{"compound": "fluorinated (-111) facet of m-HfO2 (θ_F = 18.3 nm⁻²)", "system": "surface Hf atom (bonded to 3 O and 5 F, and to N of the adsorbate; 1.6 Å below the adsorbate-free surface's top heavy atom) beside intact adsorbed Zr(NMe2)4, surface coverage 0.76 nm⁻²", "method": "HSE06 ΔSCF on r2SCAN+rVV10 geometries", "remark": "its lab check passed, but had no case like this; the surface is metastable, as it has a lower form; its calibration, in a metal, may not carry over; a bond of the surface opens; less sure, as electrons probably drifted into a level that the hole pulls down; less sure for a transition metal in a compound", "Hf 4f7/2 BE (vs. E_vac of the adsorbate-free surface, one-point calibration to experiment) [eV]": 25.14}